Computed values

Compound, Symmetry, System, Method, CBM depth below vacuum [eV]
monoclinic magnesium zinc oxide Mg3ZnO4, "C2/m, no. 12", "(0 1 0) surface, 6.0 Å film", DFT (PBE), 3.4
orthorhombic WSeTe, "Pnma, no. 62", "two-dimensional (2D) nanosheet, 2 layers", HSE06@PBE, 3.4